- 2×2 adatom structure of clean Ge(111), neutral Sb atom on Ge's site, surface supercell of 1.66 nm²: r2SCAN+rVV10 mean length of the Sb atom's bonds to the host (in an adatom's place) 2.84 Å, mean length of the Sb atom's bonds to the host (in the top atomic layer (a site that bears an adatom)) 2.74 Å, mean Sb–host bond length, layer 1, threefold site 2.63 Å, mean Sb–host bond length d_avg at a site in the third atomic layer 2.66 Å, mean Sb-host bond distance (Sb in the 6th atomic layer) 2.63 Å